First-principles data

When an Ar$_{i}$ center in TaN in P$\bar{6}$m2 (Ar takes a site of N and pushes that atom out, under 1 bar of Ar, if no compound forms) is calculated with RPBE on rescaled r²SCAN geometries (remark: not checked against measurements; the small cell strains the interstitial, raising its energy; a lower, broken-up form of the interstitial isn't counted), the log10 of the equilibrium concentration of dissolved Ar in atoms per host atom at 100 °C is -235.5, the log10 of the equilibrium concentration of dissolved Ar in atoms per host atom at 400 °C is -133.6 and the log10 of the equilibrium concentration of dissolved Ar in atoms per host atom at 800 °C is -86.4.
We ran PBEsol on rescaled r²SCAN geometries on interstitial Ar in TaC in Fm-3m (Ar takes a site of C and pushes that atom out, under 1 bar of Ar, if no compound forms) (remark: not checked against measurements; the small cell strains the interstitial, raising its energy) and found that its log10 of the equilibrium concentration of dissolved Ar in atoms per host atom at 100 °C is -194.6, its log10 of the equilibrium concentration of dissolved Ar in atoms per host atom at 400 °C is -110.5 and its log10 of the equilibrium concentration of dissolved Ar in atoms per host atom at 800 °C is -71.5.